Calculated properties

compound; case; theory; remark; shortest edge of the pseudocubic cell [Å]; middle edge of the pseudocubic cell [Å]; longest edge of the pseudocubic cell [Å]
monoclinic (P21/c) Hf₀.₅Zr₀.₅O₂ with Gd on 6.25% and Ga on 6.25% of cation sites and compensating vacancies on 3.12% of O sites; unstressed, disorder represented by a single Hf₁₄Zr₁₄Gd₂Ga₂O₆₂ quasirandom cell; DFT (LDA); not checked against measurements; 5.091; 5.135; 5.247
antipolar orthorhombic Pbca ZrO₂ with a titanium cation fraction of 9.38%; unstressed, disorder represented by a single Zr₂₉Ti₃O₆₄ quasirandom cell; DFT-r2SCAN; not checked against measurements; 5.013; 5.074; 5.242